{"compound": "L21 Ni₂ZrAl", "method": "PBE+D3", "spin moment of Ni [μB]": 0.00}
{"compound": "Pb₃Bi(PO₄)₃", "space_group": "Cc", "method": "PBE0", "calculated least direct gap [eV]": 5.88}